Ru4IrNiAl4 [P4mm], (110) face, 6.2 Å film by DFT-r2SCAN -> work function Φ 4.92 eV
TbNiAl2 [Cmcm], (001) face, 10.3 Å film by DFT-PBEsol -> work function Φ 4.01 eV